ruthenium (Fm-3m), constant hydrostatic P = −2 GPa, tension ∥ [100], other σij relaxed, σ and ε referenced to the state under P alone by r2SCAN => lowest normal-mode frequency of a small supercell at tensile strain ε = 5% (centre-of-mass translations omitted, negative for an unstable mode) 2.23 THz